First-principles data

| compound | system | theory | remark | thermochemical onset at 0 K [eV] |
|---|---|---|---|---|
| the gas-phase dissociative electron attachment e⁻ + AlH(vinyl) → Al(vinyl) + H⁻ | - | ωB97M-V//ωB97X-D3(BJ) | not checked against measurements | 1.06 |
| gas-phase dissociative electron attachment e⁻ + PH2(OiPr) → PH2 + OiPr⁻ | - | B2GP-PLYP-D3(BJ)//ωB97X-D3(BJ) | not checked against measurements | 1.61 |
| the gas-phase dissociative ionization e⁻ + MoO2(acac)2 → MoO2(acac)⁺ + acac + 2 e⁻ | acac: acetylacetonato | ωB97M-V//ωB97X-D3(BJ) | not checked against measurements | 10.31 |
| dissociative ionisation of gas-phase H2O2 by electron impact, giving OH⁺, neutral OH and 2 outgoing electrons | parent molecule: hydrogen peroxide | CCSD(T)//ωB97X-D3(BJ) | - | 14.96 |
| gas-phase ion-pair formation e⁻ + BH(NMe2)2 → B(NMe2)2⁺ + H⁻ + e⁻ | - | r2SCAN-D4//ωB97X-D3(BJ) | not checked against measurements | 8.68 |
| gas-phase dissociative attachment (e + SiH2(CF3) → CF3 + SiH2⁻) | - | B2GP-PLYP-D3(BJ)//ωB97X-D3(BJ) | not checked against measurements | 1.60 |
| reaction BH2(NH2)(g) + e⁻ → BH(NH2)(g) + H⁻(g) | - | r2SCAN-D4//ωB97X-D3(BJ) | not checked against measurements | 3.61 |
| the gas-phase dissociative electron attachment e⁻ + Ir(SiH3)(CO)4 → Ir(CO)4⁻ + SiH3 | - | PBE0-D3(BJ)//ωB97X-D3(BJ) | not checked against measurements | -0.09 |